A germanium substitutional paired with a boron substitutional in C [No. 227] (charge 0, spin 1/2, about C3v symmetry, nucleus: C with 4 C at 1.52 to 1.55 Å, 5.35 Å from the atom with the most spin, mean of 3 alike) was studied in HSE06, where its isotropic ¹³C hyperfine coupling a equals 3.39 MHz, its axial ¹³C hyperfine coupling b (A∥ = a + 2b) equals 0.98 MHz, its net spin on the atom (in its Voronoi cell) equals 0.006 electrons, its net s spin on the atom (in its PAW sphere) equals 0.001 electrons and its net p spin on the atom (in its PAW sphere) equals 0.004 electrons.